Q: What does ωB97M-V/SMD//B3LYP-D4 give for the third transition state in the aqueous oxidation of the Ge-Si bond of GeH(SiH3)F-SiH3 (a cluster model of SiGe) by HO2⁻ (3 further explicit waters, etchant at 1 mol/L, multistep oxidation; at this point: Ge-O forms, Ge-Si breaks, O-O breaks and H transfer)?
A: The Ge-Si Wiberg bond order (bond to the leaving group) is 0.39, the intrinsic atomic orbital charge on the central Ge is 0.33 e, the intrinsic atomic orbital charge on the leaving Si is 0.84 e and the Ge-O Wiberg bond order (forming bond) is 0.16.

Task: estimate the ωB97M-V/SMD//B3LYP-D4 result for the second intermediate in the aqueous oxidation of the Ge-Si bond of GeH(SiH3)F-SiH3 (a cluster model of SiGe) by HO2⁻ (3 further explicit waters, etchant at 1 mol/L, multistep oxidation; at this point: with the bond whole).
Answer: Ge-Si Wiberg bond order (bond to the leaving group) 0.90, intrinsic atomic orbital charge on the central Ge 0.41 e and intrinsic atomic orbital charge on the leaving Si 0.65 e

Q: What does ωB97M-V/SMD//B3LYP-D4 give for the first intermediate in the aqueous cleavage of the Ge-Si bond of Ge(SiH3)(OH)2-SiH3 (a cluster model of SiGe) by water (3 further explicit waters, in pure water, associative path; at this point: adduct)?
A: The Ge-Si Wiberg bond order (bond to the leaving group) is 0.93, the intrinsic atomic orbital charge on the central Ge is 0.86 e and the intrinsic atomic orbital charge on the leaving Si is 0.40 e.